- cubic Ba3PbSe4 in No. 221: r²SCAN+rVV10 calculated band gap 1.9 eV